Within DFT (r2SCAN), Ba2NiPtRu2Ge4 (P-4m2) (2 + 2 superlattice) is found to have a density of states within about 0.4 eV of the Fermi energy of 0.357 states/eV per atom.
Within DFT (r2SCAN), Mn4Fe (I4/m) is found to have a density of states within about 0.4 eV of the Fermi energy of 1.271 states/eV per atom, an electron spin polarization in an energy window around EF of 63.21 % and a maximum local spin moment of 2.391 Bohr magnetons.
TiAlRu (Pmmm) (1 + 1 superlattice) was studied in optB88-vdW, where its density of states within about 0.4 eV of the Fermi energy equals 0.755 states/eV per atom.
Within DFT (r2SCAN), Ca2Al4SnGe (Cmmm) is found to have a density of states within about 0.4 eV of the Fermi energy of 0.405 states/eV per atom.
Within DFT (r2SCAN), orthorhombic CoZrGe (No. 62) is found to have a density of states within about 0.4 eV of the Fermi energy of 0.667 states/eV per atom.
Within TPSS, tetragonal FeNb2 (No. 139) is found to have a density of states within about 0.4 eV of the Fermi energy of 0.863 states/eV per atom, an electron spin polarization in an energy window around EF of 32.88 % and a maximum local spin moment of 1.535 Bohr magnetons.
monoclinic Zr2ScLaP4 (No. 11) (2 + 2 superlattice) was studied in DFT (PBEsol), where its density of states within about 0.4 eV of the Fermi energy equals 0.346 states/eV per atom.
hexagonal CuZr2As2 (No. 194) was studied in hybrid DFT (HSE06) (remark: doubtful: the average over energy may be far from the value at the Fermi level itself, and can even change the other way), where its density of states within about 0.4 eV of the Fermi energy equals 0.381 states/eV per atom.
rhombohedral NiMnPdCo (No. 166) (2 + 2 superlattice) was studied in DFT (r2SCAN), where its density of states within about 0.4 eV of the Fermi energy equals 0.779 states/eV per atom, its electron spin polarization in an energy window around EF equals -56.72 % and its maximum local spin moment equals 3.699 Bohr magnetons.
Ti6AgAu (F4132) (2 + 2 superlattice) was studied in DFT (r2SCAN), where its density of states within about 0.4 eV of the Fermi energy equals 1.072 states/eV per atom.
Within r2SCAN+rVV10, tetragonal Ni6SnMn (No. 123) (1 + 1 superlattice) is found to have a density of states within about 0.4 eV of the Fermi energy of 0.625 states/eV per atom, an electron spin polarization in an energy window around EF of -31.25 % and a maximum local spin moment of 3.620 Bohr magnetons.
rhombohedral BiInCdSe (No. 160) was studied in DFT (PBEsol), where its density of states within about 0.4 eV of the Fermi energy equals 0.090 states/eV per atom.
tetragonal NiCuRh8 (No. 123) (1 + 1 superlattice) was studied in TM, where its density of states within about 0.4 eV of the Fermi energy equals 1.424 states/eV per atom.
Hf4GaGe (P4/nbm) (1 + 1 superlattice) was studied in AM05, where its density of states within about 0.4 eV of the Fermi energy equals 0.743 states/eV per atom.
β-tin was studied in DFT (r2SCAN), where its density of states within about 0.4 eV of the Fermi energy equals 0.445 states/eV per atom.
Within DFT (r2SCAN), orthorhombic Rh2MnYLa (No. 47) (1 + 1 superlattice) is found to have a density of states within about 0.4 eV of the Fermi energy of 0.670 states/eV per atom, an electron spin polarization in an energy window around EF of -16.58 % and a maximum local spin moment of 4.027 Bohr magnetons.